Within ωB97M-V//PBE0-D3(BJ), the gas-phase reaction BH2(NiPr2) → BH2 + NiPr2 (remark: not checked against measurements) is found to have a bond dissociation enthalpy at 298 K of 552.1 kJ mol⁻¹, a G(products) − G(reactants) at 298 K and 1 bar of 497 kJ mol⁻¹, a G(products) − G(reactants) at 500 K and 1 bar of 460 kJ mol⁻¹ and a G(products) − G(reactants) at 700 K and 1 bar of 422 kJ mol⁻¹.